CuIn₃Y₄ [Im3̄m] by TPSS (remark: doubtful: it includes the strain energy of another functional's geometry) -> ΔE_mix vs. Pm3̄m YCu and Pm3̄m YIn 34.45 meV/atom